DFT results

Crystal, Symmetry, System, Theory, Remark, Result
In3IrRh2, -, "(010) thin film, ≈13-Å-thick layer, film plane {110} in the underlying cubic frame, outermost In exchanged for Zn", r²SCAN, -, mean density of states in a window of roughly ±0.2 eV centred on EF 0.424 states/eV per atom
Ag4BaSb2(001) surface, "P4_2/mnm, No. 136", t_film = 11.2 Å, vdW-DF2, -, mean density of states in a window of roughly ±0.2 eV centred on EF 0.243 states/eV per atom
AuCo2Sc4, -, "(0001) thin film, thickness ≈ 14 Å, indices referred to the ordered cell", HSE06, -, mean density of states in a window of roughly ±0.2 eV centred on EF 0.449 states/eV per atom
PtU(001) surface, "Cmcm, No. 63", t_film = 6.0 Å, HSE06, -, mean density of states in a window of roughly ±0.2 eV centred on EF 0.630 states/eV per atom; spin polarization ratio near the Fermi energy 19.04 %; maximum atom-resolved spin moment 1.945 μ_B
Mg2SrY(110) surface, "P4/mmm, No. 123", t_film = 8.4 Å, HSE06, -, mean density of states in a window of roughly ±0.2 eV centred on EF 1.133 states/eV per atom
Ga2Ni4SrY2, "C2/m, No. 12", -, PBEsol, -, mean density of states in a window of roughly ±0.2 eV centred on EF 0.608 states/eV per atom; polycrystalline shear modulus in the Voigt-Reuss-Hill approximation 35.08 GPa; isotropic Young's modulus in the Voigt–Reuss–Hill (VRH) scheme 93.30 GPa; Poisson's ratio νH in the Hill approximation 0.330; aggregate compressional wave velocity VP 4.602 km s⁻¹; shear sound speed (polycrystalline) 2.318 km s⁻¹
AgAu8Pd2, -, "(110) thin film, around 8 Å in thickness, indices relative to the ordered structure's axes, outermost Au exchanged for Ni", HSE06, -, mean density of states in a window of roughly ±0.2 eV centred on EF 0.237 states/eV per atom; spin polarization ratio near the Fermi energy -0.28 %; maximum atom-resolved spin moment 1.011 μ_B
Co3TaTi2, "P4/mmm, No. 123", -, HSE06, -, mean density of states in a window of roughly ±0.2 eV centred on EF 0.631 states/eV per atom
RhSrZn, -, "(100) thin film, around 9 Å in thickness, indices relative to the ordered structure's axes, outermost Rh exchanged for Co", HSE06, doubtful, mean density of states in a window of roughly ±0.2 eV centred on EF 0.299 states/eV per atom
Heusler TiCo2Al, Fm-3m, "(110) surface, 6.1 Å film", LDA, -, mean density of states in a window of roughly ±0.2 eV centred on EF 0.864 states/eV per atom; maximum atom-resolved spin moment 0.000 μ_B
Ir4PdSc5(110) surface, "P4/mmm, No. 123", t_film = 6.7 Å, PBEsol, -, mean density of states in a window of roughly ±0.2 eV centred on EF 0.580 states/eV per atom
AgAuMg2(110) surface, "Fm-3m, No. 225", t_film = 9.2 Å, TM, -, mean density of states in a window of roughly ±0.2 eV centred on EF 0.385 states/eV per atom
Rh2YZn4(001) surface, "P4_2/mnm, No. 136", t_film = 10.3 Å, r²SCAN, -, mean density of states in a window of roughly ±0.2 eV centred on EF 0.426 states/eV per atom
HfPo(001) surface, "Fm-3m, No. 225", t_film = 11.9 Å, PBEsol+SOC, -, mean density of states in a window of roughly ±0.2 eV centred on EF 0.927 states/eV per atom
AsFr3(0001) surface, "P6_3/mmc, No. 194", t_film = 17.0 Å, r2SCAN+D3(BJ)+SOC, -, mean density of states in a window of roughly ±0.2 eV centred on EF 0.668 states/eV per atom
IrCo2Al, P4/mmm, -, PBEsol, -, mean density of states in a window of roughly ±0.2 eV centred on EF 1.273 states/eV per atom; mean carrier speed at the Fermi energy 2.481 10⁵ m/s; polycrystalline shear modulus in the Voigt-Reuss-Hill approximation 139.4 GPa; isotropic Young's modulus in the Voigt–Reuss–Hill (VRH) scheme 351.7 GPa; elastic stiffness constant C11 489.4 GPa; elastic stiffness constant C12 95.52 GPa
BaNiZnAs2, I-4m2, "(100) surface, 8.2 Å film", r²SCAN, -, mean density of states in a window of roughly ±0.2 eV centred on EF 0.529 states/eV per atom
CCrNW(11-20) surface, "P3m1, No. 156", t_film = 7.0 Å, SCAN+rVV10, -, mean density of states in a window of roughly ±0.2 eV centred on EF 0.419 states/eV per atom
MnPSe4, "C2/m, No. 12", "2D slab, 1L", GAM, -, mean density of states in a window of roughly ±0.2 eV centred on EF 0.367 states/eV per atom; spin polarization ratio near the Fermi energy 8.20 %; maximum atom-resolved spin moment 3.249 μ_B
Cu2Ga2LaMg(11-20) surface, "P-3m1, No. 164", t_film = 8.5 Å, LDA, -, mean density of states in a window of roughly ±0.2 eV centred on EF 0.758 states/eV per atom
FeTaTe2, "P3m1, No. 156", "2D slab, 2-layer slab", PBEsol+SOC, -, mean density of states in a window of roughly ±0.2 eV centred on EF 0.551 states/eV per atom; maximum atom-resolved spin moment 0.855 μ_B; largest absolute orbital contribution to an atom's magnetic moment 0.030 μ_B
Nb2Te6Zr, "C2/m, No. 12", "2D slab, 1L", r2SCAN+rVV10, "doubtful: the cells may differ in a second way, such as a distortion that only some of them made, so their differences needn't come from the stated change", mean density of states in a window of roughly ±0.2 eV centred on EF 0.705 states/eV per atom
Ca2IrPdZn, Imm2, "(100) surface, 4.2 Å film", r²SCAN, -, mean density of states in a window of roughly ±0.2 eV centred on EF 0.540 states/eV per atom
Ga3Y4Zn(010) surface, "Imm2, No. 44", t_film = 8.6 Å, r²SCAN, -, mean density of states in a window of roughly ±0.2 eV centred on EF 0.901 states/eV per atom
CaCu4Zn4(101) surface, "I4/m, No. 87", t_film = 3.8 Å, r2SCAN+D3(BJ), doubtful, mean density of states in a window of roughly ±0.2 eV centred on EF 0.272 states/eV per atom
Fe6Ge6Mn(10-11) surface, "P6/mmm, No. 191", t_film = 7.5 Å, PBEsol, -, mean density of states in a window of roughly ±0.2 eV centred on EF 0.935 states/eV per atom; spin polarization ratio near the Fermi energy -19.44 %; maximum atom-resolved spin moment 3.349 μ_B
Rh3Cu, I4/mmm, "(100) surface, 7.5 Å film", HSE03, -, mean density of states in a window of roughly ±0.2 eV centred on EF 1.011 states/eV per atom
Na, Im-3m, "(111) surface, 4.8 Å film", WC, doubtful, mean density of states in a window of roughly ±0.2 eV centred on EF 0.560 states/eV per atom
AuCu2In4, -, "(100) thin film, around 11 Å in thickness, indices relative to the ordered structure's axes, outermost In exchanged for Cd", HSE06, -, mean density of states in a window of roughly ±0.2 eV centred on EF 0.348 states/eV per atom
uranium oxyselenide (UOSe), "P4/nmm, No. 129", "(100)-oriented surface, t_film = 3.8 Å", PBEsol+SOC, doubtful, mean density of states in a window of roughly ±0.2 eV centred on EF 1.501 states/eV per atom
Ag2Cu3Pt(11-20) surface, "R3m, No. 160", t_film = 8.1 Å, PBEsol, -, mean density of states in a window of roughly ±0.2 eV centred on EF 0.442 states/eV per atom
ScPdIn2, Cmcm, -, PBEsol, -, mean density of states in a window of roughly ±0.2 eV centred on EF 0.425 states/eV per atom; polycrystalline shear modulus in the Voigt-Reuss-Hill approximation 35.71 GPa; isotropic Young's modulus in the Voigt–Reuss–Hill (VRH) scheme 95.68 GPa; Poisson's ratio νH in the Hill approximation 0.340; aggregate compressional wave velocity VP 4.322 km s⁻¹; shear sound speed (polycrystalline) 2.129 km s⁻¹